First-principles data

Compound; Symmetry; Theory; d ln M/d ln V; Inverse volume compressibility [GPa]
FeZr3Sc3Sb2; P-62m; r2SCAN; 1.01; 78.6
NiCoBaAs2; I-4m2; r2SCAN; 0.85; 72.6